## Fd-3m C(111) on R-3m CaCN2(01-12), fit 2
r2SCAN+rVV10 results
shortest distance across: 1.48 Å

## tetragonal Hf₃Ge(110) deposited on cubic Cu₃NbS₄(110)
r2SCAN+rVV10 results
shortest distance across: 2.44 Å
interface dipole: -1.33 eV

## cubic Ar(110) deposited on trigonal GeO₂(101̄0)
r2SCAN+rVV10 results
shortest distance across: 3.33 Å
interface dipole: -0.0980 eV

## fcc Cu(110) deposited on scheelite-type ZrGeO₄(001), lattice match 3
r2SCAN+rVV10 results
shortest distance across: 1.84 Å
interface dipole: 0.0789 eV

## Fm-3m Al(111) on R-3m KPrTe2(10-14)
r2SCAN+rVV10 results
shortest distance across: 2.75 Å
interface dipole: 0.338 eV

## cubic YPd₃(100) deposited on γ-Sr₂GeSe₄(010)
r2SCAN+rVV10 results
shortest distance across: 2.40 Å
interface dipole: 1.63 eV

## monoclinic CuAl(001) deposited on cubic RbGeI₃(100), lattice match 3
r2SCAN+rVV10 results
shortest distance across: 2.36 Å
interface dipole: -0.663 eV

## rhombohedral Zr₃O(0001) deposited on hexagonal WS₂(0001)
r2SCAN+rVV10 results
shortest distance across: 2.56 Å
interface dipole: -0.152 eV

## hexagonal ZnO(101̄0) deposited on cubic Ag₂O(100)
r2SCAN+rVV10 results
shortest distance across: 1.95 Å
interface dipole: 0.759 eV

## orthorhombic BaTiO₃(100) deposited on cubic Ge(100)
r2SCAN+rVV10 results
shortest distance across: 1.97 Å
interface dipole: -0.337 eV

## Im-3m Na(110) on P42/mnm NiF2(110)
r2SCAN+rVV10 results
shortest distance across: 2.30 Å
interface dipole: -2.71 eV

## Fm-3m LaSe(100) on I-42d MgGeAs2(001)
r2SCAN+rVV10 results
shortest distance across: 2.91 Å
interface dipole: -2.75 eV

## δ-NbN(100) deposited on cubic PbTe(100), lattice match 2
r2SCAN+rVV10 results
shortest distance across: 2.77 Å
interface dipole: -0.569 eV

## tetragonal BiOCl(001) deposited on cubic Si(100), lattice match 2
r2SCAN+rVV10 results
shortest distance across: 2.37 Å
interface dipole: -0.161 eV

## oP₁₀-CrB₄(001) deposited on chalcopyrite AgAlTe₂(101)
r2SCAN+rVV10 results
shortest distance across: 2.24 Å
interface dipole: 0.228 eV

## fcc Ag(100) deposited on rhombohedral Ca₂PI(101̄4), lattice match 2
r2SCAN+rVV10 results
shortest distance across: 2.53 Å
interface dipole: 1.14 eV

## tetragonal Sn(110) deposited on orthorhombic AgCuS(010)
r2SCAN+rVV10 results
shortest distance across: 2.57 Å
interface dipole: -0.776 eV

## hexagonal Ru(0001) deposited on palmierite-type Ba₃P₂O₈(0001)
r2SCAN+rVV10 results
shortest distance across: 2.63 Å
interface dipole: 3.87 eV

## hexagonal WC(101̄0) deposited on rhombohedral CuGaO₂(011̄2)
r2SCAN+rVV10 results
shortest distance across: 2.05 Å
interface dipole: 0.608 eV

## tetragonal Cu₂S(101) deposited on cubic Ge(100)
r2SCAN+rVV10 results
shortest distance across: 2.38 Å
interface dipole: 0.0418 eV

## hexagonal PtSn(101̄1) deposited on cubic CsH(100)
r2SCAN+rVV10 results
shortest distance across: 1.62 Å
interface dipole: 3.71 eV

## bcc Na(110) deposited on zinc-blende AlSb(110)
r2SCAN+rVV10 results
shortest distance across: 3.03 Å
interface dipole: -1.39 eV

## orthorhombic CrB(010) deposited on cubic SiGe(110)
r2SCAN+rVV10 results
shortest distance across: 2.16 Å
interface dipole: -0.517 eV

## fcc Ag(100) deposited on tetragonal AgInSe₂(110)
r2SCAN+rVV10 results
shortest distance across: 2.72 Å
interface dipole: -0.565 eV

## tetragonal ScVO₄(101) deposited on cubic Si(111), lattice match 2
r2SCAN+rVV10 results
shortest distance across: 1.72 Å

## cubic V₃Sn(110) deposited on tetragonal CuInSe₂(110)
r2SCAN+rVV10 results
shortest distance across: 2.39 Å
interface dipole: -1.21 eV

## tetragonal Zr₂Si(101) deposited on tetragonal ZnGa₂Se₄(100)
r2SCAN+rVV10 results
shortest distance across: 2.41 Å
interface dipole: -1.91 eV

## fcc Au(110) deposited on wurtzite-stannite Cu₂MgSiSe₄(110), lattice match 3
r2SCAN+rVV10 results
shortest distance across: 2.50 Å
interface dipole: 0.306 eV

## Fd-3m LaNi2(100) on Pca21 HfO2(100)
r2SCAN+rVV10 results
shortest distance across: 2.01 Å
interface dipole: -1.24 eV

## orthorhombic LaRh(010) deposited on cubic SrTiO₃(100)
r2SCAN+rVV10 results
shortest distance across: 2.69 Å
interface dipole: -1.25 eV

## rock-salt PaAs(100) deposited on zinc-blende BeTe(110), lattice match 2
r2SCAN+rVV10 results
shortest distance across: 2.47 Å
interface dipole: -0.890 eV

## Fm-3m BaS(100) on P3121 GeO2(10-11)
r2SCAN+rVV10 results
shortest distance across: 2.21 Å